{"formula": "diffusion of the Cu vacancy along the coincidence interface of Al-terminated θ-CuAl2(001) with N-terminated WC-type TaN(0001)", "case": "matched at 3:15 surface cells, rotated by 15°, TaN strained by 0.1% and -3.7%", "xc": "RPBE", "remark": "the same calculation in r2SCAN missed its lab check; an idealized interface", "segregation energy from the same defect in bulk CuAl2 (negative if bound) [eV]": -0.55}